With PBEsol on r²SCAN+rVV10 geometries, we obtain for an unsupported 6-cation-layer (010) slab cleaved from ferroelectric o-HfO₂ (Pca21) (polarization along c, H₂O adsorbed on both sides, 3 per side per 26 Å² surface cell) (remark: the same calculation in r2SCAN+rVV10 missed its lab check) a surface energy per unit area (mean of both faces, relative to the crystal and free H2O at 0 K) of -0.6 J m-2 and an average adsorption energy E_ads per H₂O molecule, referenced to the clean slab (negative if favourable) of -1.371 eV.